Computed values

crystal; symmetry; system; method; remark; principal ⁹¹Zr hyperfine value (smallest in size) [MHz]; principal ⁹¹Zr hyperfine value (middle in size) [MHz]; principal ⁹¹Zr hyperfine value (largest in size) [MHz]
HZO; Pc, monoclinic; point defect Cr_{Hf}, polar orthorhombic phase, Hf and Zr in alternate (001) planes, charge -2, spin 2, about C1 symmetry, nucleus: Zr with 7 O at 2.05 to 2.24 Å, 3.39 Å from the atom with the most spin; HSE06; "hardly checked against measurements for such a metal; the isotropic part is numerically unsure by about 3 MHz; the isotropic part lacks core polarization"; -0.72; -0.81; -1.32
monoclinic zirconium dioxide; P21/c, monoclinic; (C_{O} + Ga_{Zr}) complex, charge 0, spin 1/2, on the O site with 3 Zr at a mean 2.09 Å, about C1 symmetry, nucleus: Zr with 7 O at 2.05 to 2.30 Å and 1 C at 2.76 Å, 2.76 Å from the atom with the most spin; HSE06; "this charge is never the stable one; the isotropic part is numerically unsure by about 3 MHz; the isotropic part lacks core polarization"; 6.49; 13.8; 14.8